Computed values

In5PAsSb3 in Imm2 by PET-OMAD-S (machine-learned potential) → compression modulus 48 GPa
monoclinic Fe2Mn3Ni in C2/m, monoclinic by PBEsol (remark: not the ground state; doubtful) → compression modulus 234 GPa
orthorhombic AgHg3 in Cmmm, orthorhombic by SOGGA → compression modulus 70 GPa
rhombohedral ordered Hf0.25Zr0.75F2 in R3m, rhombohedral by rVV10 → compression modulus 57 GPa